Within r²SCAN with HSE06 band edges, LaSe on InGaP2(110) (remark: this method failed its lab check) is found to have a ΦBn of 1.07 eV and a ΦBp of 0.67 eV.
Within r²SCAN+rVV10 with HSE06 band edges, nickel(111) on a lithiophosphate-structured lithium phosphate (010) substrate is found to have a ΦBn of 4.48 eV.
a titanium monosulfide/zinc oxide (10-10) stack was studied in r²SCAN with HSE06 band edges (remark: this method failed its lab check), where its ΦBn equals -0.22 eV and its ΦBp equals 2.72 eV.
Within r²SCAN+rVV10 with HSE06 band edges, trinickel silicide (111) (Pm-3m)/tantalum pentoxide (100) (C2/c) (remark: this method failed a lab check: a barrier's change between two metals on one substrate) is found to have a ΦBn of 0.71 eV and a ΦBp of 3.98 eV.
nickel monosilicide (011) (Pnma)/AlGaN2(010) (Pmc21) [wurtzite (10-10)] was studied in r²SCAN+rVV10 with HSE06 band edges (remark: this method failed a lab check: a barrier's change between two metals on one substrate), where its ΦBn equals 1.73 eV and its ΦBp equals 2.66 eV.
Within HSE06, boron replacing silicon at the interface between PdSi(001) and Si(111) (1.3×10¹⁴ cm⁻²) (remark: an idealized interface; the same calculation in r2SCAN failed its lab check) is found to have a Schottky barrier height for electrons, φBn of 1.04 eV and a Schottky barrier height for holes of 0.11 eV.
Within r²SCAN with HSE06 band edges, PtSi on Si(111), with segregated Ge (remark: this method failed its lab check) is found to have a ΦBn of 0.64 eV and a ΦBp of 0.48 eV.
Within r²SCAN+rVV10 with HSE06 band edges, I4/mcm W5Si3(100) on P63mc AlN(10-10) (remark: this method failed a lab check: a barrier's change between two metals on one substrate) is found to have a ΦBn of 2.48 eV and a ΦBp of 3.16 eV.